Calculated properties

GaP (space group F-43m) doped with 3.9×10²⁰ cm⁻³ Si occupying 1.56% of the P sublattice, periodically repeated neutral dopants, lattice constants fixed at the undoped r2SCAN values by DFT-r2SCAN (remark: not checked against measurements) => change from spin-orbit coupling in the Fermi level's depth in the band (undoped host with as many holes in rigid bands) 0.026 eV
HfO2 (space group Pca21), La on Hf's site, charge +1, spin 1, about C1 symmetry, nucleus: Hf with 7 O at 2.03 to 2.26 Å, 8.28 Å from the atom with the most spin by PBEsol on HSE06 geometries (remark: a lower, rearranged state exists; the defect's images may have set the spin's place; the electron may be partly the host's own) => net spin on the atom (in its Voronoi cell) 0.007 electrons
4H-SiC(0001), with one H on each top Si atom, after adsorbing 12.2 H per nm², removal of one surface atom as SiH4(g), 0.98 nm² cell by RPBE//r2SCAN+rVV10 (remark: not checked against measurements; a rebuilt layer, which a real surface needn't reach; an upper bound; on the hexagonally stacked one of this polytype's two terraces) => removal energy (at the easiest site found, with any ligands taken from the surface) 0.05 eV
clean Rh(111) single-crystal surface, ordered monolayer of the carboxylic acid C3H6O2 (R-COOH → RCOO* + ½ H2, R = ethyl), 4.6 molecules/nm², 2 per cell by BEEF-vdW on rev-vdW-DF2 geometries (remark: not checked against measurements) => reaction energy per molecule (from the uncoated surface and the gas, negative if favourable) -0.67 eV, work function of the uncoated surface 5.36 eV